When orthorhombic Al3As2Sb [Imm2, orthorhombic] (+1% uniaxial strain along [010]) is calculated with DFT-PBEsol, the lattice parameter a is 4.133 Å, the b is 12.52 Å, the c lattice constant is 5.805 Å, the D_calc is 3.900 g cm⁻³, the average distance from each atom to its closest neighbor is 2.497 Å and the shortest As–neighbor distance in the first coordination shell is 2.470 Å.
When a two-dimensional (2D) nanosheet of MgNiCl4 is calculated with DFT-HSE06, the IP is 8.35 eV.
When In2Al2P3Sb [Amm2] (Ima2 order) is calculated with PW91 (remark: doubtful: it includes the strain energy of another functional's geometry), the relative energy E_rel (reference: Cmm2 ordering) is 8.481 meV/atom.
When GaAl2BP4 [Cm] is calculated with HSE06@PBE, the calculated minimum direct energy gap is 1.477 eV.